Calculated properties

| compound | space group | case | method | remark | result |
|---|---|---|---|---|---|
| bixbyite In2O3 | - | Sb_In center, charge +2, on the In site with 6 O at 2.18 Å, atom: In with 6 O at 2.10 to 2.33 Å, 3.4 Å from the defect | r2SCAN | - | In Bader charge q (ground state) 1.93 e; In Bader charge variation ΔQ with respect to the perfect lattice 0.00 e |
| a-In–Ga–Zn–O with cation ratio In:Ga:Zn = 1:4:1 | - | H atom (of a hydroxyl; nearest O at 0.990 and 1.65 Å; its O has Ga at 1.97 Å (which has 5 O), Ga at 2.08 Å (5 O), Ga at 2.11 Å (5 O)) at interstitial H (charge -1; as a hydroxyl; nearest metals Ga at 2.3 Å, Ga at 2.5 Å, Ga at 2.5 Å, Ga at 2.6 Å and Ga at 2.7 Å) | r2SCAN | such values missed their lab check, which had only other elements; a learned potential made the glass; it may ionize in a larger cell; metals trap two of the electrons, and in HSE06 such forms are almost never as stable as charge +1 | ²H C_Q 0.207 MHz; ηQ 0.09 |
| Al3Zr | I4/mmm | isolated [110] wire in vacuum, 0.96 nm in diameter,, Strukturbericht D0₂₃, 24 atoms per translational repeat, stoichiometry Al18Zr6, at 300 K, longitudinal current | RPBE on rescaled r2SCAN geometries | not checked against measurements; functionals differ widely on its moments; very sensitive to the Fermi level | ballistic quantum conductance at ΔEF = -0.2 eV 3.16 G₀; ballistic quantum conductance at ΔEF = -0.1 eV 1.58 G₀; ballistic quantum conductance at ΔEF = +0.1 eV 4.78 G₀; ballistic quantum conductance at ΔEF = +0.2 eV 3.53 G₀ |
| (10-10) surface of GaN with one NH2 group bonded to each outermost gallium and one hydrogen atom to each outermost nitrogen | - | band of the wag of NH2 bonded to Ga (one mode per cell) at the reacting site after the step N-H* + SiMe3(NMe2) → N-SiMe3* + HNMe2, in-plane cell area of 1.0 nm² | rev-vdW-DF2 | not checked against measurements; the product may have lower forms | IR intensity per cell with the field normal to the surface 0.2 km/mol |
| diffusion of the pair of substitutional Zr and a vacancy on Si sites along the (114)[1-10] symmetric tilt grain boundary in C11b WSi2 | - | - | PBEsol | not checked against measurements | activation energy for migration along [1-10] 3.68 eV; activation energy for migration along [22-1] 5.68 eV; minimum migration barrier over directions, relative to the bulk value 1.96 eV |
| a-In–Ga–Zn–O with cation ratio In:Ga:Zn = 1:3:2 | - | Ga atom (bonded to 4 O; 3.42 Å from the defect) at interstitial H (charge -1; as a hydroxyl; nearest metals Ga at 2.4 Å, Ga at 2.7 Å, Ga at 2.7 Å, Zn at 2.7 Å and Zn at 2.7 Å) | LAK on r2SCAN geometries | such values missed their lab check; a learned potential made the glass; metals trap two of the electrons, and in HSE06 such forms are almost never as stable as charge +1; includes a lasting rearrangement of the glass; the sign means little, as η is near 1 | ⁷¹Ga quadrupole coupling C_Q (eQV_zz/h) -9.0 MHz |
| protolytic elimination of HCl from Ti(CH3)Cl3 + H2O2 to form Ti(CH3)(OOH)Cl2 in the gas phase | - | - | transition-state theory with Eckart tunneling on r2SCAN-D4//ωB97X-D3(BJ) | the same calculation in ωB97M-V missed its lab check on rates | log₁₀ of the second-order rate constant (cm³ molecule⁻¹ s⁻¹) in the infinite-pressure limit at 100 °C -15.7; log₁₀ of the second-order rate constant (cm³ molecule⁻¹ s⁻¹) in the infinite-pressure limit at 200 °C -15.5; log₁₀ of the second-order rate constant (cm³ molecule⁻¹ s⁻¹) in the infinite-pressure limit at 300 °C -15.3; log₁₀ of the second-order rate constant (cm³ molecule⁻¹ s⁻¹) in the infinite-pressure limit at 400 °C -15.1 |
| amorphous SiO2 at a free-OH density of 1.4 nm⁻² | - | ligand transfer O* + TaF5 → O-TaF4* + F*, which hands F to a top Si atom (originally bonded to 4 O), surface area of 1.45 nm² per cell | transition-state theory on r2SCAN+rVV10 | not checked against measurements; a higher saddle may lie on the way; a lower path may exist; one patch of a glass that a learned potential made; the barrier may be largely the molecule's release from another site; the site is in a strained three-membered ring; the surface is metastable, as it has a lower form | log10 r (r in s⁻¹ per free site) from the gas phase at 1 Torr, 350 °C 1.1; log10 k (k in s⁻¹) at 150 °C, starting from the adsorbed state -1.3; log10 k (k in s⁻¹) at 250 °C, starting from the adsorbed state 1.2; log10 k (k in s⁻¹) at 350 °C, starting from the adsorbed state 2.8 |
| monoclinic HfO2 | P21/c | As_O center, threefold-coordinated O site, charge state +1, As relaxed off-site into an interstitial–vacancy-like configuration, free-carrier scattering neglected, defect concentration 1×10²⁰ cm⁻³ | PBEsol (partly with r2SCAN force constants) + T-matrix and Boltzmann transport | the same calculation in r2SCAN missed its lab check on dopants that give free carriers; the defect's scattering is probably a little low; the host's anharmonic force constants fit less well than usual | mode-averaged phonon-defect scattering rate at 1.5 THz with only the interatomic force constants (IFCs) perturbed 29 ns⁻¹; mode-averaged phonon-defect scattering rate at 2 THz with only the interatomic force constants (IFCs) perturbed 91 ns⁻¹; mode-averaged phonon-defect scattering rate at 3 THz with only the interatomic force constants (IFCs) perturbed 85 ns⁻¹; mode-averaged phonon-defect scattering rate at 4 THz with only the interatomic force constants (IFCs) perturbed 90 ns⁻¹; mode-averaged phonon-defect scattering rate at 6 THz with only the interatomic force constants (IFCs) perturbed 130 ns⁻¹; mode-averaged phonon-defect scattering rate at 8 THz with only the interatomic force constants (IFCs) perturbed 120 ns⁻¹ |
| adsorbate-free InSb(110) | - | neutral C atom on Sb's site, A = 1.80 nm² per surface cell | HSE06-D3(BJ)//r2SCAN+rVV10 | r2SCAN+rVV10 missed its lab check; its electronic state is in doubt | surface segregation energy referenced to layer 6, negative if favored -0.09 eV; E_seg (layer 6 → layer 2), negative if favorable -0.19 eV; segregation energy, 6th atomic layer → 3rd atomic layer (negative = favourable) 0.08 eV; energy of the atom in the fourth layer relative to the sixth layer -0.05 eV |
| amorphous In-Ga-Zn oxide (In:Ga:Zn = 2:1:2) | - | In atom (neighbours O at 2.02, 2.11, 2.14 and 2.23 Å; nearest metal Ga at 2.95 Å; 2.4 Å from the defect) at an O vacancy (charge +2; the missing O was bonded to 2 In and 1 Ga; nearest metals Ga at 2.0 Å, In at 2.4 Å, In at 2.4 Å, Zn at 3.1 Å and Ga at 3.3 Å) | LAK on r2SCAN geometries | such values missed their lab check, which had only other elements; a learned potential made the glass | ¹¹⁵In nuclear quadrupole coupling constant (C_Q) -302 MHz; ηQ 0.44 |
| gaseous Co(CO)2(NO)(NH3)⁻ | - | doublet, in loosely held pieces, anion of: amminedicarbonyl(nitrosyl)cobalt | ωB97X-D3(BJ) | - | ZPVE 1.592 eV |
| Ru2Al3 | I4/mmm | Ar interstitial migration, Ar surrounded by 4 Al and 2 Ru at the rate-determining saddle point for three-dimensional diffusion | r2SCAN | - | energy ħω of the lower of the two Ar modes transverse to the diffusion path (frozen lattice) 25 meV; upper local-mode energy ħω_⊥ of argon transverse to the path (frozen host) 52 meV |
| amorphous gallium zinc oxide with an atomic Ga:Zn ratio of 5:1 | - | Ga atom (bonded to 5 O; to 6 O without the defect; 3.93 Å from the defect) at an O vacancy (charge 0; the missing O was bonded to 1 Ga and 2 Zn; nearest metals Ga at 1.5 Å, Zn at 1.6 Å, Zn at 2.5 Å, Ga at 3.2 Å and Ga at 3.5 Å) | LAK on r2SCAN geometries | such values missed their lab check; a learned potential made the glass | ⁷¹Ga quadrupole coupling C_Q (eQV_zz/h) -21.2 MHz |
| reaction Al(CH3CH(CH2)CH3)(Cp)* → Al(CH3CH(CH2)CH3)* + (Cp)* on Al/Cu-terminated η2-CuAl(001) (axes b < c < a) | - | - | RPBE//rev-vdW-DF2 | this method puts whole depositions too far uphill | reaction energy with each species adsorbed separately -0.58 eV |
| post-reactive complex in the gas-phase reaction of Pt(CH2CHCH2)2 with HI to give Pt(CH2CHCH2)I and CH3CHCH2 | - | singlet state | ωB97X-D3(BJ) | - | interatomic distance R(Pt-C) for the bond cleaved during the reaction 2.18 Å; Mayer bond index of the Pt-C bond that the reaction cleaves 1.07; interatomic distance R(H-I) for the bond cleaved during the reaction 4.24 Å; Mayer bond index of the H-I bond that the reaction cleaves 0.00; r_Pt–I (bond formed during the reaction) 2.61 Å; bond order (Mayer) of the Pt–I bond formed on going from reactants to products 0.76 |
| CO on fluorinated α-Al2O3(1-102) with 8.2 nm⁻² terminal F and 8.2 nm⁻² bridging F | - | molecularly adsorbed at 0.82 per nm² | HSE06-D3//r2SCAN+rVV10 | not checked against measurements; the surface is metastable, as it has a lower form | binding energy to the surface (negative if bound) -0.18 eV |
| diamond (C) | - | Ge_C–Mg_C, spin magnetic moments of 0 and 1 μB in charge states 0 and -1, respectively | r2SCAN | it has rearranged away from the named sites; such values missed their lab check | reorganization energy in charge state 0, from the optimized geometry of charge state -1 1.36 eV; Huang–Rhys factor S for relaxation in charge state 0 from the geometry of charge state -1 19; 1D effective phonon energy ħΩ, charge 0, 0/-1 CCD 73 meV; reorganization energy in charge state -1, from the optimized geometry of charge state 0 0.55 eV; Huang–Rhys factor S for relaxation in charge state -1 from the geometry of charge state 0 8.3; 1D effective phonon energy ħΩ, charge -1, 0/-1 CCD 66 meV |
| CO* → C* + O* over Si-terminated NiSi2(111) bearing 15.6 Si adatoms/nm² | - | in-plane cell area 1.15 nm² | harmonic transition-state theory on r2SCAN+rVV10//rev-vdW-DF2 | the same calculation in rev-vdW-DF2 missed its lab check on clean surfaces' barriers; the surface itself rearranges; an adsorbed state may be short-lived; the barrier may be too high, as the path starts above the reactants' lowest state | common logarithm of the rate constant of the back reaction in s⁻¹ per site, at 300 °C and unit coverages 1.5 |
| ligand redistribution InH2Cl(g) + BH3(g) → InH3(g) + BH2Cl(g) | - | - | ωB97X-D3(BJ) | - | bond length r(In–Cl) (reactant 1, reacting bond) 2.33 Å; Mayer bond order (MBO) of the reactive In–Cl bond in the first reactant 0.96; Hirshfeld charge of In in the first reactant 0.55 e; reacting B-H bond distance in reactant 2 1.20 Å; B–H Mayer bond order in the second reactant (reacting bond) 0.98; Hirshfeld (stockholder) charge of boron in the second reactant 0.18 e |
| hexagonal La2O3 | - | Si_La center, charge 0, spin 1/2, about Cs symmetry, nucleus: La with 7 O at 2.35 to 2.76 Å, 4.06 Å from the atom with the most spin, mean of 2 alike | DD-PBE0 on HSE06 geometries | hardly checked against measurements for such a metal; this charge is never the stable one; probably depends on the cell's size; the orbital term is left out, and may be large; the isotropic part lacks core polarization | ¹³⁹La isotropic hyperfine coupling constant 13.1 MHz; b(¹³⁹La) (A∥ = a_iso + 2b) -0.23 MHz |
| BN | P63/mmc | layered hexagonal polymorph, sheared along [1-100] on (0001) planes, other stresses relaxed | r2SCAN+rVV10 | on a k-mesh that may miss the band edges | calculated Eg at 0% strain in shear 4.77 eV; calculated Eg at 1.4% strain in shear 4.77 eV; calculated Eg at 3.5% strain in shear 4.74 eV; calculated Eg at 5.2% strain in shear 4.69 eV; calculated Eg at 6.1% strain in shear 4.66 eV; calculated Eg at 7% strain in shear 4.63 eV |
| gas-phase abstraction Rh(acac)3 + CH3 → Rh(CH3C(O)CHC(CH2)O)(acac)2 + CH4 | - | acac: acetylacetonate | r2SCAN-D4//ωB97X-D3(BJ) | the same calculation in ωB97M-V missed its lab check on transition metals' reaction enthalpies | H(products) − H(reactants) at 298 K -48.8 kJ mol⁻¹ |
| commensurately grown Si0.5Ge0.5 on the (001) surface of silicon | - | Ge atom (bonded to 2 Si at 2.41 to 2.42 Å and 2 Ge at 2.58 to 2.81 Å; 2.0 Å from the defect's centre; 2.1 Å into the Si0.5Ge0.5 from the interface) at a Ge vacancy (charge -1; spin moment 1 μB; 0.7 Å into the Si0.5Ge0.5 from the interface) in a stack | HSE06 | one small model of the interface; includes a wider rearrangement of the stack; atoms move off their sites | Ge IAO charge (ground state) -0.02 e |
| MgZn7Se8 | F-43m | Ag_Mg center, atomically ordered alloy, each species in equilibrium with its pure elemental phase | HSE06 | a lower state may be missing; not checked against measurements | energy of defect formation with the Fermi level at the gap centre 2.92 eV; most stable charge state with the Fermi level at midgap -1 e; formation energy at the VBM for charge state +1 3.46 eV; formation energy at the VBM for charge state 0 3.53 eV; formation energy at the VBM for charge state -1 4.16 eV |
| the gas-phase ligand exchange Ti(N(CH3)2)4 + BCl3 → Ti(N(CH3)2)3Cl + BCl2N(CH3)2 | - | - | ωB97M-V//ωB97X-D3(BJ) | - | ratio of the Eckart tunneling-corrected to the uncorrected rate constant for the highest TS at 100 °C 1; ratio of the Eckart tunneling-corrected to the uncorrected rate constant for the highest TS at 200 °C 1; ratio of the Eckart tunneling-corrected to the uncorrected rate constant for the highest TS at 300 °C 1; ratio of the Eckart tunneling-corrected to the uncorrected rate constant for the highest TS at 400 °C 1 |
| reaction H2O* + O* → 2 OH* on Al/Co-terminated CoAl(110) precovered with 6.6 AlCl per nm² | - | in-plane cell area 0.91 nm² | rev-vdW-DF2 | - | d(O–H) at the transition state for the bond being cleaved 1.28 Å; H–O distance in the transition state, forming bond 1.21 Å; abs(ν_imag) at the TS, rigid slab 932 1/cm; total net Bader charge of the adsorbed species in the TS geometry -1.63 e; ZPE correction to the forward barrier -0.11 eV |
| an extra C atom in amorphous W36Si14N50 | - | mean over cells, without zero-point energy | r2SCAN | not checked against measurements; a cell of the glass isn't fully settled; the settled glass's own saddles weren't calculated, which makes the barrier unsure; the glass itself settled at a saddle, which makes this unsure; leaves out a cell with no converged saddle; for H in metallic glasses such barriers are mostly above the measured ones; a learned potential made the glass | activation energy of permeability per atom relative to diamond 3.33 eV |
| pristine Mo(110) | - | W atom (in Cl2W; bonded to 2 Cl, and to 4 Mo of the surface) of reacted WCl6 (split into Cl2W (on Mo) and 4 × Cl (on Mo)), adsorbate coverage of 0.89 per nm² | PBEsol ΔSCF on r2SCAN+rVV10 geometries | not checked against measurements; other products may be lower; less sure for a transition metal in a compound | EB(W 4f7/2) + Φ(adsorbate-free surface) − EB(W 4f7/2 of W bonded to 6 Cl in gas-phase WCl6) -6.71 eV |
| surface step Al(C2H5)2* + NiCl2* → Al(C2H5)2Cl* + NiCl* on the aluminum-terminated (100) face of NiAl | - | - | r2SCAN+rVV10//rev-vdW-DF2 | the same calculation in rev-vdW-DF2 missed its lab check | reaction barrier referenced to the separately adsorbed reactants 0.70 eV |
| an As dangling bond (backed by one As, one Ga and one In) with added SH near the interface of Al2O3 on As-terminated In0.5Ga0.5As(001) | - | 0.9 Å into the In0.5Ga0.5As from interface 1, the upper As-terminated (001) face of In0.5Ga0.5As against Al2O3 | HSE06 | one site in one model; the site was built around H, so may be tight; a lower structure may be missing; the passivant doesn't stay bonded at the defect; the defect moves or rebonds away from this site; not checked against measurements | binding energy (positive if bound) relative to a free SH radical, charge -1 before and after 1.49 eV |
| Ni2Si thermal ALD recipe (substrate: Ni-terminated δ-Ni2Si(100), axis convention: b < a < c, pulse order: NiCl2, SiH4, H2) | - | doses: 10 Pa for 2 s then 100 Pa for 10 s then 100 Pa for 10 s, with 5 s purges | a mean-field microkinetic model on r2SCAN+rVV10//rev-vdW-DF2 (worse than guessing on published processes) | this model missed its lab check; growth may be false or begin too cold, as the functionals may put it too far downhill; growth from the precursor alone may be false; some by-products' volatility is assumed; saturation is unsure, as dense layers rebuild the surface; unlimited, CVD-like growth from an endless supply of gas, off the film's composition; the amount may depend on the film's assumed reach | net growth per cycle (GPC) of Si at 400 °C 100 atoms/nm² |